Calculated properties

## Bi2Sr3Se6 (R-3m), Ge incorporated on the Bi sublattice, site fraction 1/6
r2SCAN+D3(BJ) results
calculated largest spacing between adjacent energy levels near the Fermi level: 0.337 eV
calculated highest occupied to lowest unoccupied eigenvalue gap: 0.316 eV

## AlTaTi (10-10) (P6_3/mmc), 3.9 Å thick film
PBEsol results
WF: 4.01 eV